Simulation summary

When Tl3NiO6 (Cmc21) is calculated with r2SCAN+U, the calculated band-gap energy is 0.00 eV.